- ordered ZrSnS0.5Se3.5, two-dimensional (2D) nanosheet, +2.4% in-plane uniaxial strain perpendicular to the shortest lattice vector: WC work function φ 5.9 eV